DFT results

According to HSE06 on r2SCAN geometries, an O atom (bonded to 1 In, 1 Ga and 2 Zn; 3.86 Å from the defect) at interstitial H (charge -1; as H on metal; nearest metals Zn at 1.6 Å, In at 1.8 Å, Ga at 2.5 Å, Zn at 3.0 Å and In at 3.2 Å) in InGaZnO₄ (amorphous, quench rate = 270 K/ps) (remark: such values missed their lab check; a learned potential made the glass; usually not the lowest form at this charge) has a ¹⁷O quadrupole coupling C_Q (eQV_zz/h) of -2.24 MHz.
According to PBEsol, a single Mo adatom on the Pd(111) surface (remark: functionals disagree on its spin) has a nearest Pd neighbor distance in the transition-state geometry of the most favorable hop of 2.26 Å, a transition-state height above the clean surface's topmost atom, for the lowest-barrier hop of 1.46 Å, a Bader charge at the transition state for the most favourable hop of 0.84 e and an abs(ms) of the adatom from Hirshfeld partitioning, saddle point of the lowest-barrier hop of 0.00 μ_B.
According to PBEsol ΔSCF on r2SCAN+rVV10 geometries, an O atom (bonded to C, and to Mo of the surface) of intact adsorbed CoCp(CO)2 on Mo(110), with half a layer of O in threefold hollows (2×1) (coverage 0.89 per nm²) (remark: not checked against measurements) has a core-level O 1s binding-energy shift (relative to O bonded to C in gaseous CoCp(CO)2, after adding the adsorbate-free surface's work function) of -2.50 eV.
At the RPBE//rev-vdW-DF2 level, the reaction MoCp(NH)* → MoCpN* + H* on Mo/N-terminated β-Mo2N(001) shows a forward barrier Ea,fwd, referenced to the adsorbed reactant of 1.26 eV.
According to r2SCAN, a Ga atom (bonded to 4 O; 3.71 Å from the defect) at interstitial H (charge -1; as a hydroxyl; nearest metals Ga at 2.4 Å, In at 2.5 Å, Ga at 2.8 Å, Ga at 2.9 Å and In at 3.0 Å) in In-Ga-Zn oxide (amorphous, 1:2:1 metal atomic ratio) (remark: not checked against measurements; a learned potential made the glass; it may ionize in a larger cell; metals trap two of the electrons, and in HSE06 such forms are almost never as stable as charge +1; includes a lasting rearrangement of the glass; without the cell's charged background, about 0.2 eV higher per unit of positive charge; with the core hole its sign may differ) has a ΔEB(Ga 1s, initial state) with respect to the pristine-film Ga average of -0.11 eV and an initial-state Ga 1s core-level binding energy shift relative to the same atom in the defect-free structure of 0.02 eV.
According to PBE0-D3(BJ) on r2SCAN+rVV10 geometries, the reaction Si-C + NH3 → Si-NH2 + H-C of one molecule with one Si-C bond in a-SiBCN (8 at.% H, Si₂₈B₂₄N₅₄C₈H₁₀ supercell) (single typical site: bond length 1.81 Å, Si under attack with 2 N and 2 C neighbors, departing C with 2 B and 2 Si neighbors and angles to the bond of 81°, 104° and 132°) (remark: not checked against measurements; the glass is a bond-switching model; this glass's gap and easiest reactions may be those of defects) has a ΔE(free molecule + empty glass → pre-reaction complex) of -0.72 eV.
At the ωB97M-V without VV10//ωB97X-D3(BJ) level, gaseous MoCl(CO)4 (name: tetracarbonylchloromolybdenum) (remark: not checked against measurements) shows a mean static electronic polarisability of 18.5 Å3.
According to optB88-vdW//rev-vdW-DF2, Ta(NH₂)Cl* on the N-terminated ε-TaN(101̄1) surface (remark: the same calculation in rev-vdW-DF2 missed its lab check) has a formation energy (reference phases: Ta(s), HCl(g), NH₃(g), H₂(g)) of -3.44 eV.
According to a collision-limit estimate on ωB97M(2)//PBE0-D3(BJ) with Lindemann falloff, the gas-phase reaction Ir(Me-amd)(CO)2 → Ir(CO)2 + Me-amd (Me-amd: N,N'-dimethylacetamidinate) (remark: not checked against measurements; spin-orbit coupling is treated only roughly) has an upper-limit log10 k (k in s⁻¹) at 300 °C with 100 Pa of N₂ as bath gas of -21.2.
According to PBE0-D3(BJ)//ωB97X-D3(BJ), the product complex of the gas-phase ligand exchange Co(tmeda)Cl2 + AlH3 → CoH(tmeda)Cl + AlH2Cl (quartet; tmeda: tetramethylethylenediamine) (remark: not checked against measurements) has an enthalpy change from the free reactants at 298 K of -141.2 kJ mol⁻¹.
According to a mean-field microkinetic model on r2SCAN+rVV10//rev-vdW-DF2 (worse than guessing on published processes), thermal ALD of CoSi2 on Si-terminated CoSi2(111) from Co(tmeda)Cl2, then SiH4 (doses: 10 Pa for 2 s then 100 Pa for 10 s, with 5 s purges, tmeda: tetramethylethylenediamine) (remark: this model missed its lab check; growth from the precursor alone may be false; the precursor already loosens a ligand as it lands; the model has no sink for the precursor's carbon, so any that stays limits growth; some by-products' volatility is assumed; saturation is unsure, as dense layers rebuild the surface; no growth of CoSi2; that may be false, as this functional puts deposition too far uphill) has a net Co GPC at 100 °C of 0.00 atoms/nm² and a net Si GPC at 100 °C of 0.00 atoms/nm².
According to rev-vdW-DF2, the reaction CCC* → C2* + C* on Al/Co-terminated CoAl(110) has a length of the breaking C-C bond at the TS of 1.86 Å, an imaginary frequency of the transition state (magnitude, rigid slab) of 384 cm⁻¹, a net QTAIM charge on the adsorbate in the transition state of -2.68 e and a ZPE correction to the forward barrier of -0.03 eV.
At the rev-vdW-DF2 level, the band of the rock of SiH3 bonded to Ge (2 modes per cell) at the reacting site before the step SiH3* → SiH* + H2(g) (at two bonded surface atoms (Ge-SiH3 and Ge-H)) on otherwise H-saturated Ge(110) surface (lateral cell size 1.4 nm²) shows an intensity-weighted harmonic frequency ΣI_iω_i/ΣI_i of 474 cm⁻¹.
At the PBEsol level, the band of the C-H stretch of CH2 bonded to C and N (the higher in wavenumber of 2 such; one mode per cell) at the reacting site after the step O-H* + O-Hf(NEtMe)3* → (O)2Hf(NEtMe)2* + HNEtMe (earlier: Hf(NEtMe)4 binds at O-H and loses NEtMe as HNEtMe) on a-SiO₂ (4.1 OH/nm²) (lateral cell size 1.5 nm²) (remark: not checked against measurements; one small patch, and a learned potential made the glass; the product may have lower forms; rough, from few k-points) shows an absolute IR intensity A per cell (E ∥ surface, both directions summed) of 18 km/mol.
According to LDA, Mg-doped rutile TiO₂ with 2 Mg replacing Ti and 2 O vacancies per 8 formula units (energetically most favorable arrangement found, stress-free (P1), referred to the ideal rutile cell with a ≤ b) (remark: not checked against measurements; the rutile cell is probably only metastable; undoped rutile TiO2 comes out much too soft; includes local shifts around the defects) has an average a-axis polar displacement of titanium atoms of 0.121 Å, an average b-axis polar displacement of titanium atoms of 0.034 Å, a c component of the average Ti polar displacement of 0.059 Å and a P_ionic from formal oxidation states of 16.2 μC/cm².
At the PBE0-D3(BJ) level, the gas-phase reaction BMe2(CH2SiMe3) → BMe2 + CH2SiMe3 (remark: not checked against measurements) shows a bond-breaking enthalpy at 298 K of 428.3 kJ mol⁻¹ and a molar reaction entropy Δ_rS_m at 298 K and 1 bar of 201 J/(mol K).
At the ωB97M-V/SMD//B3LYP-D4 level, the first intermediate in the aqueous oxidation of the Ge-Si bond of GeH2(SiH3)-SiH3 (a cluster model of SiGe) by H2O2 with F⁻ (3 further explicit waters, etchant at 1 mol/L, its parts already together, multistep oxidation; at this point: with the bond whole) shows a WBI(Ge–Si_leaving) of 0.79, an IAO atomic charge at the Ge centre of -0.09 e and an IAO partial charge of the leaving silicon atom of 0.69 e.
At the r2SCAN+rVV10 + harmonic transition-state theory on rescaled r2SCAN geometries and vibrations level, O migration by the interstitial mechanism in TiSi2 (space group Fddd) (with a the shortest axis and c the longest, in the fastest direction, along [100], under 1 bar of O2, as if the solution stayed dilute and no compound formed) (remark: not checked against measurements; reaching this path from the most stable site may cost more; beyond the dilute limit, so only a formal value) shows a base-10 logarithm of the permeability in atoms per meter per second at 100 °C of 25.7, a base-10 logarithm of the permeability in atoms per meter per second at 400 °C of 22.2 and a base-10 logarithm of the permeability in atoms per meter per second at 800 °C of 20.6.
At the HSE06 level, an interstitial H atom (Hᵢ) in beta-silicon nitride (charge 0, spin 1/2, about C3h symmetry, nucleus: Si with 4 N at 1.73 to 1.74 Å, 2.68 Å from the atom with the most spin, mean of 3 alike) (remark: this charge is never the stable one; the isotropic part lacks core polarization) shows an isotropic hyperfine interaction with the ²⁹Si nucleus of -2.45 MHz and a ²⁹Si dipolar hyperfine coupling T (A∥ = a_iso + 2T) of -0.49 MHz.
According to DD-PBE0 + transition-state theory with r2SCAN prefactors, interstitial H in amorphous In-Ga-Zn-O with an In:Ga:Zn atomic ratio of 1:4:1 (model 8 (174 atoms/cell)) (remark: a learned potential made the glass; the activation energy is too high, to judge by measurements) has a common logarithm of the defect's effective diffusion coefficient in cm² s⁻¹, 100 °C, EF = EC, trapping at charge -1 included of -25.5, a common logarithm of the defect's effective diffusion coefficient in cm² s⁻¹, 200 °C, EF = EC, trapping at charge -1 included of -20.1, a common logarithm of the defect's effective diffusion coefficient in cm² s⁻¹, 300 °C, EF = EC, trapping at charge -1 included of -16.6 and a common logarithm of the defect's effective diffusion coefficient in cm² s⁻¹, 400 °C, EF = EC, trapping at charge -1 included of -14.2.
At the PBEsol on r2SCAN+rVV10 geometries level, a shorted capacitor of polar (Pca21) Hf0.5Zr0.5O2 (001) between W(110) electrodes (8 cation planes thick, ordered alloy, bcc W strained to fit the film, single domain, polarization counted from cubic fluorite, with Si in place of all the outermost cations at its top interface) (remark: not checked against measurements; an interface reacted) shows a Δ[(φn,top + φn,bottom)/2] between polarization states (up − down) of -0.45 eV and a Eup − E_down per unit area of 0.14 J m⁻².
According to HSE06, a Ga dopant on an Al site (Ga_{Al}) in alpha-alumina (charge +1, spin 1/2, about C1 symmetry, nucleus: O with 3 Al at 1.85 to 2.03 Å, with the most spin) has a spin-up minus spin-down p occupation in the atom's PAW sphere of 0.497 electrons.
At the binary-encounter-Bethe (BEB) theory on Hartree-Fock orbitals with an ωB97M-V threshold level, gaseous SnF(NH2)3 (name: triamidofluorotin) (remark: not checked against measurements) shows a total ionisation cross section σ_ion for 12 eV electrons of 0.440 Å², a total ionisation cross section σ_ion for 15 eV electrons of 1.39 Å², a total ionisation cross section σ_ion for 20 eV electrons of 3.57 Å², a total ionisation cross section σ_ion for 30 eV electrons of 7.23 Å², a total ionisation cross section σ_ion for 50 eV electrons of 10.6 Å² and a total ionisation cross section σ_ion for 70 eV electrons of 11.5 Å².
According to r2SCAN, an isolated [110] nanowire with a diameter of 0.42 nm, made of cobalt monosilicide (CoSi) (space group P2₁3, #198) (8 atoms/cell, cell formula Co₄Si₄) (remark: partly reconstructed from the ideal cut; magnetic here, unlike the bulk, perhaps spuriously) has a smeared DOS at EF (Fermi level inside the gap) of 0.0024 states/(eV atom).
According to r2SCAN+rVV10//rev-vdW-DF2, the reaction SiBr3Cl* → SiBr2Cl* + Br* on Si-terminated ZrSi2(021) (axes c < a < b) (remark: the same calculation in rev-vdW-DF2 missed its lab check) has a forward barrier Ea,fwd, referenced to the adsorbed reactant of 0.30 eV and an apparent activation barrier, referenced to the gas-phase reactant of -0.19 eV.
At the ωB97M-V/SMD//B3LYP-D4 level, Ge-H oxidation of Ge(OH)₃-H by H₂O₂(aq) (microsolvated by 3 additional H2O, c(etchant) = 1 mol/L, oxidation in multiple steps) (remark: this method missed its lab check) shows a relative Gibbs energy of the pre-reactive complex (25 °C, separated reactants as zero) of 22.2 kJ mol⁻¹, a Gibbs free energy of the first transition state (Ge-O bond formation and 2 H transfers) relative to the separated reactants at 25 °C of 78.7 kJ mol⁻¹, a ΔGIM relative to the sum of the isolated reactants (adduct intermediate, T = 25 °C) of 75.7 kJ mol⁻¹ and a product-complex free energy at 25 °C, referenced to the free reactants of -356.6 kJ mol⁻¹.
According to RPBE//r2SCAN+rVV10, the reaction O(surface) + 2 HF(g) → 2 F(surface) + H2O(g) on initially bare wurtzite ZnO(101̄0) with 0.7 O per 100 Å² each replaced by 2 F (lateral cell area of 1.34 nm²) (remark: not checked against measurements) has an average reaction energy from zero to this coverage of -1.36 eV.
According to r2SCAN-D4//ωB97X-D3(BJ), the gas-phase dissociative electron attachment e⁻ + RhMe(CO)4 → Rh(CO)4 + CH3⁻ (remark: not checked against measurements) has a thermodynamic threshold (T = 0 K) of 1.96 eV.
According to rev-vdW-DF2//r2SCAN+rVV10, the reaction [C4H7O]* + Ru(EtCp)2 → EtCp* + [C4H7O]Ru(EtCp)* (Ru(EtCp)2 = bis(ethylcyclopentadienyl)ruthenium) at a full inhibitor layer of butanal (bound by butanal → C4H7O* + ½ H2; 6.1 per nm²) on bare Co(0001) surface (lateral cell area: 1.47 nm²) (remark: not checked against measurements; a structure isn't fully relaxed; a surface atom is drawn up, over an unknown barrier; from a constrained structure, not a true saddle) has a transition-state level, with the zero of energy at the separated reactants of 8.48 eV and an activation barrier from the adsorbed state of 8.93 eV.
At the PBEsol level, Rh(111) with Ta on 1/4 of the lattice sites of the first layer (remark: the added element's arrangement is assumed) shows a work function φ of 5.16 eV.
At the transition-state theory on rev-vdW-DF2//r2SCAN+rVV10 level, tricarbonyl(trimethylenemethane)ruthenium adsorbed on a full inhibitor layer of hexanethiol (bound by HexSH → C6H13S* + ½ H2; 5.7 per nm²), less one molecule per cell, on bare Ru(0001) surface (cell footprint 1.57 nm², gas pressure set to 10 Pa) (remark: not checked against measurements; with estimated vibrations) shows a log10(equilibrium coverage) of the molecularly adsorbed species at 250 °C, as a fraction of sites and with reactions neglected of -9.6.
According to PBE0-D3(BJ)//ωB97X-D3(BJ), the gas-phase dissociative electron attachment e⁻ + InMe2(NEt2) → InMe(NEt2) + CH3⁻ (remark: not checked against measurements) has a thermodynamic threshold (T = 0 K) of 2.68 eV.